Calculated properties

According to DFT (PBEsol), InAlO3 (space group R3c) (uniaxial strain ε = -1% along [1-100]) has a calculated energy gap of 2.46 eV.
According to DFT (r2SCAN), Ga3NP2 (space group P3m1) (remark: without LO-TO splitting) has a highest Γ-point phonon frequency of 588 cm-1.
At the MACE-MPA-0 (machine-learned potential) level, NiRu3Si8 (space group Pm-3m) shows a volume per atom of 14.8 Å³/atom.
According to hybrid DFT (HSE06), AlScO3 (space group Pm-3m) has a calculated minimum vertical band gap of 3.765 eV.
At the r2SCAN+D3(BJ) level, GeC (germanium carbide) (space group P6_3/mmc) (under 0.5 GPa pressure) shows an a-axis length of 3.209 Å, a lattice parameter c of 7.136 Å, a density ρ of 4.417 g/cm³, an average nearest-neighbour interatomic distance of 1.853 Å, a shortest center-to-vertex distance in the Ge coordination polyhedron of 1.853 Å and a distance from Ge to its farthest first-shell neighbor of 1.853 Å.
According to SevenNet-l3i5 (machine-learned potential), MoTi2Cr2N5 (space group R3m) has a ΔHf of -0.88 eV atom⁻¹.
At the DFT (PBEsol) level, Ga5AsSb4 (space group R3m) shows a volume per atom of 27.4 Å³/atom.
At the SCAN level, TiNbAlC (space group P-6m2) (P-6m2-ordered, unlike-pair fraction 0%) (remark: doubtful: it includes the strain energy of another functional's geometry) shows a ΔE relative to the P-3m1 configuration of 2.647 meV atom⁻¹.